We ran transition-state theory on ωB97M-V//PBE0-D3(BJ) with Lindemann falloff on the gas-phase reaction Nb((CH3)3CN)(N(CH3)2)3 → Nb((CH3)3CN)(CH3NCH2)(N(CH3)2) + HN(CH3)2 (remark: this method missed its lab check on main-group rates; the saddle lies below the separated products) and found that its log10(k_max / s⁻¹) at 300 °C in 100 Pa N2, with k_max an upper bound on the rate constant is -1.6. When the gas-phase reaction Al(CH3)Cl2 → Al(CH3)Cl + Cl is calculated with a collision-limit estimate on r²SCAN-D4//PBE0-D3(BJ) with Lindemann falloff (remark: not checked against measurements), the log10(k_max / s⁻¹) at 300 °C in 100 Pa N2, with k_max an upper bound on the rate constant is -27.8.